{"formula": "Ru(0001)-(2×2) with 0.25 ML of O in hcp sites", "case": "surface Ru atom (bonded to 9 Ru, and to Cl of the adsorbate; 1.2 Å below the adsorbate-free surface's top heavy atom) beside intact adsorbed SiCl4, coverage 0.99 × 10¹⁴ cm⁻²", "xc": "RPBE ΔSCF on r2SCAN+rVV10 geometries", "remark": "its lab check passed, but had no case like this; at best metastable, as a reacted form is lower", "EB(Ru 3d5/2) (EF = 0, calibrated to one experimental line) [eV]": 279.59, "XPS chemical shift of Ru 3d5/2 from the substrate component [eV]": -0.40}